NaBrF2 (P63/mmc) by CAM-B3LYP+SOC => calculated direct gap E_g,dir 6.120 eV